Calculated properties

Compound, Symmetry, Theory, Magnetization M [Bohr magnetons per atom]
Rh2O3(II)-type alumina, -, r2SCAN, 0.0
Ta5Se2, #139, rev-vdW-DF2, 0.0
Ba2CaRh, #12, r2SCAN+rVV10, 0.0
benitoite-type BaSi4O9, -, r2SCAN0, 0.0
bismuth diselenide, #12, r2SCAN+D4, 0.0
LaGaSn, #156, r2SCAN+rVV10, 0.0
Y4CuTe3, #65, HSE06, 0.0
zinc telluride, #216, SCAN, 0.0
Bi2TeS2, #160, HSE06+D3, 0.0
Sr3Au4Si4, #71, r2SCAN, 0.0
SrAgTeF, P4/nmm, r2SCAN, 0.0
YZnAsO, #129, r2SCAN+rVV10, 0.0